Computed values

- amorphous InGaZnO4 (cooled at 3 K/ps), Zn atom (bonded to 4 O; to 5 O without the defect; 2.50 Å from the defect) at an O vacancy holding one H (charge +1; as H on metal; the missing O was bonded to 1 In, 1 Ga and 2 Zn; nearest metals Ga at 1.9 Å, Zn at 2.1 Å, Zn at 2.5 Å, In at 2.6 Å and Ga at 3.5 Å): DFT (r2SCAN) (remark: not checked against measurements; a learned potential made the glass; without the cell's charged background, about 0.2 eV higher per unit of positive charge; with the core hole its sign may differ) Zn 1s binding energy shift without final-state effects, relative to the Zn average in the defect-free film 0.12 eV, Zn 1s binding energy shift without final-state effects, relative to the same atom in the absence of the defect 0.28 eV